1. fcc Cu Σ7(111) twist GB with a solute Ta atom, one solute per 1.16 nm² of boundary area: RPBE (remark: the same calculation in r2SCAN missed its lab check) solute binding energy at the most stable site relative to a substitutional site in bulk Cu, negative if bound -0.23 eV
2. scission of the silicon–oxygen bond of Si(OH)3-OC(O)CH3, a cluster model of deposited SiO2, by H3PO4 in water, 3 additional explicit water molecules, 1 M etchant, associative mechanism: ωB97M-V/SMD//B3LYP-D4 (remark: this method missed its lab check) ΔG‡ at 25 °C (maximum rise in G from the reactants or any prior minimum) 36.6 kJ mol⁻¹, lg(k/s⁻¹) per bond from Eyring theory at 25 °C and c(etchant) = 1 mol/L 6.4, log_10 of the per-bond second-order Eyring rate constant (M⁻¹ s⁻¹) at 25 °C in the dilute limit 6.4
3. decomposition of SiCl2* to SiCl* + Cl* over silicon-terminated Mo3Si(110) with preadsorbed carbon (8.9 atoms/nm²), surface cell area 1.35 nm²: harmonic transition-state theory on r²SCAN+rVV10//rev-vdW-DF2 (remark: the same calculation in rev-vdW-DF2 missed its lab check on clean surfaces' barriers; the surface itself rearranges; an adsorbed state may be short-lived; the saddle has no imaginary mode on a rigid slab; may include a further rebuilding of the surface) log10 of the rate constant of the forward reaction in s⁻¹ at 200 °C 6.7, log10 of the rate constant of the forward reaction in s⁻¹ at 300 °C 7.8, log10 of the rate constant of the forward reaction in s⁻¹ at 400 °C 8.6
4. N substituting for O, with H added, near the a-HfO2/a-In3GaZn2O8 interface, 2.6 Å deep in a-In3GaZn2O8, measured from interface 1: r2SCAN (remark: one site in one model; not checked against measurements) binding energy of H relative to interstitial H at 6.3 Å into the amorphous In3GaZn2O8, positive for bound, E_F at the a-In3GaZn2O8 CBM 0.86 eV
5. excess fluorine atom in a-Ti47N33O20, mean of the per-cell values: r2SCAN (remark: not checked against measurements; the glass itself settled at a saddle, which makes this unsure; a cell of the glass isn't fully settled; the settled glass's own saddles weren't calculated, which makes the barrier unsure; a learned potential made the glass) ZPE contribution to the permeation activation energy, referenced to F2 molecules in the gas phase 0.02 eV
6. pristine (111) facet of Al, ordered monolayer of the thiol C12H26S (R-SH → RS* + ½ H2, R = dodecyl): optB88-vdW on rev-vdW-DF2 geometries (remark: not checked against measurements; a thicker slab binds a little more weakly; a small difference, which magnifies errors) incremental reaction energy per added molecule (3.63 → 4.15 nm⁻², negative if exothermic) -2.7 eV, incremental reaction energy per added molecule (4.15 → 4.84 nm⁻², negative if exothermic) -2.1 eV
7. fluorinated (001) surface of monoclinic HfO2 with a bridging F coverage of 7.6 nm⁻², O atom (bonded to N, and to Hf of the surface) of intact adsorbed N2O, adsorbate coverage of 0.95 per nm²: PBEsol ΔSCF on r²SCAN+rVV10 geometries (remark: its lab check passed, but had no case like this; one of several forms of this termination; the surface is metastable, as it has a lower form) E_B(O 1s) (adsorbate-free surface E_vac = 0, calibrated to one experimental line) 541.45 eV, ΔBE(O 1s) vs. the substrate peak 4.94 eV
8. β-Ga2O3 (C2/m), hafnium-for-gallium substitution neighboring a magnesium-for-gallium substitution, charge +1, spin 1/2, on the Ga site with 6 O at a mean 2.00 Å and the Ga site with 6 O at a mean 2.00 Å, about C1 symmetry, nucleus: Hf with 6 O at 1.97 to 2.18 Å, part of the defect, 4.8 Å from the atom with the most spin: DD-PBE0 on HSE06 geometries (remark: the isotropic part lacks core polarization) A_iso(¹⁷⁷Hf) -0.07 MHz, axial part (A∥ − A_iso)/2 of the ¹⁷⁷Hf hyperfine tensor 0.02 MHz
9. Hf-site Al near the a-HfO2/a-Al2O3 interface, d = 1.6 Å from interface 2 into a-HfO2, local coordination 7 × O: HSE06 (remark: one site in one model) total spin moment in charge state -1 0.00 Bohr magnetons, shortest interatomic distance from the Al atom to a bonded neighbour, O, charge state -1 1.719 Å, IAO charge of the Al atom, charge state -1 1.23 e
10. m-ZrO2(001), clean surface, etch step CH3Cl(g) → CH3 (on 1 O) + Cl (on 2 Zr) (CH3Cl breaking its C-Cl bond), 1.07 nm² surface cell: HSE06-D3(BJ)//r²SCAN+rVV10 (remark: not checked against measurements; the surface is metastable, as it has a lower form) adsorption energy of the reactant in the initial state, negative when bound -0.87 eV, energy of reaction, separated reactants to product -2.11 eV
11. WSi2 (I4/mmm), hydrogen hopping between interstitial positions, (001) in-plane diffusion, highest-lying saddle configuration, hydrogen neighboured by 2 Si and 1 W: r2SCAN lower vibrational energy ħω of H perpendicular to the migration path (host atoms fixed) 204 meV, energy ħω of the higher of the two H modes transverse to the diffusion path (frozen lattice) 232 meV
12. B2H6/Ti(0001), clean surface, coverage 0.84 per nm², reacted: split into BH2 (on Ti), BH3 (on Ti) and H (on Ti), 3 B-H bonds opened: r²SCAN+rVV10 (remark: the slab's magnetism is unchecked; the slab's magnetism is probably much exaggerated) dispersion component of the adsorption energy from the nonlocal correlation functional -0.31 eV